crystal & space group & functional & density of states within about 0.2 eV of the Fermi energy [states/eV per atom] & mean carrier speed at the Fermi energy [10⁵ m/s] \\
\hline
WC-type molybdenum mononitride & P$\bar{6}$m2 & WC & 0.559 & 6.143 \\